DFT results

1. La<sub>7</sub>YAl<sub>8</sub>O<sub>24</sub> in Pm-3m: DFT-HSE06 magnetic moment 0.00 μB/atom
2. La<sub>2</sub>Ni<sub>2</sub>In in Pbam: DFT-r2SCAN magnetic moment 0.00 μB/atom
3. Heusler Cu<sub>2</sub>HfAl in Fm-3m: DFT-r2SCAN magnetic moment 0.00 μB/atom
4. cubic double perovskite Ba<sub>2</sub>MgWO<sub>6</sub>: DFT-HSE06 magnetic moment 0.00 μB/atom
5. wurtzite AlN: DFT-HSE06 magnetic moment 0.00 μB/atom
6. ZrSiO4 in I41/amd: r2SCAN0 magnetic moment 0.00 μB/atom
7. ScRh<sub>4</sub>Cd<sub>3</sub> in I4/mmm: DFT-r2SCAN magnetic moment 0.00 μB/atom
8. Rb<sub>3</sub>(SH)S in P2<sub>1</sub>/c: r2SCAN+rVV10 magnetic moment 0.00 μB/atom
9. Mn<sub>6</sub>Zn<sub>2</sub>CN in P4/mmm: DFT-r2SCAN (remark: the magnetic order is undecided) magnetic moment 0.58 μB/atom
10. TiTc in Pm-3m: DFT-r2SCAN magnetic moment 0.00 μB/atom
11. La<sub>5</sub>GaSn<sub>2</sub> in I4/mcm: r2SCAN+rVV10 (remark: the magnetic order is undecided) magnetic moment 0.33 μB/atom
12. NaAl<sub>12</sub> in I4/mmm: DFT-r2SCAN magnetic moment 0.00 μB/atom
13. SrCdAl3 in I-4m2: DFT-r2SCAN magnetic moment 0.00 μB/atom
14. Gd<sub>7</sub>FeSc<sub>8</sub>O<sub>16</sub> in R-3m: DFT-r2SCAN (remark: the magnetic order is undecided) magnetic moment 0.00 μB/atom
15. Mg14HgZnO16 in P4/mmm: DFT-HSE06 magnetic moment 0.00 μB/atom
16. Mg<sub>3</sub>Ni<sub>3</sub>MnO<sub>8</sub> in C2/m: r2SCAN+U magnetic moment 0.07 μB/atom
17. LiCo<sub>5</sub>Al<sub>6</sub> in P-3m1: DFT-r2SCAN magnetic moment 0.00 μB/atom
18. La2Ga4O9 in Pbam: r2SCAN+rVV10 magnetic moment 0.00 μB/atom
19. BaBi<sub>2</sub>Nb<sub>2</sub>O<sub>9</sub> in Fmm2: DFT-HSE06 magnetic moment 0.00 μB/atom
20. VAu<sub>5</sub> in Cmmm: DFT-r2SCAN magnetic moment 0.00 μB/atom
21. Sc<sub>3</sub>CS<sub>2</sub> in Immm: DFT-r2SCAN magnetic moment 0.00 μB/atom
22. LaNiP in P6<sub>3</sub>/mmc: DFT-r2SCAN magnetic moment 0.00 μB/atom
23. β-Nb2C in P-31m: DFT-PBEsol magnetic moment 0.00 μB/atom
24. SrCu<sub>4</sub>As<sub>2</sub> in R-3m: DFT-PBEsol magnetic moment 0.00 μB/atom